Compound & Space group & Case & Functional & Remark & Energy of substitution [eV] \\
\hline
TaNbCo6 & Fm-3m & Mo substituting for Ta, 1 in 4 & WC & doubtful: it includes the strain energy of another functional's geometry & 0.76 \\
SrAl2Si2 & P-3m1 & Ga substituting for Si, 1 in 12 & SevenNet-l3i5 (machine-learned potential) & - & 0.29 \\
ordered Cd₀.₁₂₅Zn₀.₈₇₅S & #156 & Li dopant on a Cd site (Li_Cd), 1 out of 4 & LDA & doubtful: it includes the strain energy of another functional's geometry & -0.40 \\
ZnCo2S4 & I41/amd & Li substituting for Zn, 1 in 4 & PBEsol & - & -0.30 \\
O8 Ti3 W1 & #65 & vanadium dopant on a Ti site (site 1 of 2), 1 out of 6 & r2SCAN & doubtful: it includes the strain energy of another functional's geometry & 1.33 \\
InB2N3 & P3m1 & Ge substituting for In (site 2 of 2), 1 in 8 & r²SCAN+D3(BJ) & - & -1.69 \\
dititanium carbide & #141 & P dopant on a C site (P_C), 1 out of 8 & RPBE & doubtful: it includes the strain energy of another functional's geometry & 0.83 \\
tetragonal Bi₂Pd & - & Sb dopant on a Bi site (Sb_Bi), -1.2% (001) epitaxial strain, dopant fraction 1/18 & vdW-DF-C09 & doubtful: it includes the strain energy of another functional's geometry & 0.02 \\
Y2Sc2InN5 & R3m & Sn substituting for In, 1 in 4 & SevenNet-l3i5 (machine-learned potential) & - & 0.11 \\
Hf3 Ru2 & #147 & Fe dopant on a Ru site (Fe_Ru) (8-fold site), 1 out of 12 & PET-OMat-S (machine-learned potential) & - & -0.23 \\
ordered Ga₀.₅Al₀.₅P₀.₅Sb₀.₅ & #160 & Mg dopant on an Al site (Mg_Al), 1 out of 7 & PET-OMat-S (machine-learned potential) & - & 0.58 \\
Al2 B1 La1 Ru2 & #123 & Pt dopant on a Ru site (Pt_Ru), 1 out of 8 & MACE-MPA-0 (machine-learned potential) & - & -0.49 \\
Nb1 Se4 W1 & #187 & Fe dopant on a W site (Fe_W), 1 out of 4 & rVV10 & - & 1.64 \\
Ba2ZrNbO6 & Fm-3m & Sb substituting for Nb, 1 in 4 & PBE & - & 4.63 \\
As2 Cu4 Sr1 & #166 & Se dopant on an As site (Se_As), 1 out of 8 & PBE & - & -0.04 \\
Hf3Ti3N4O6 & Amm2 & P substituting for O (next to 1 Hf and 2 Ti), 1 in 18 & SevenNet-0 (machine-learned potential) & - & 6.25 \\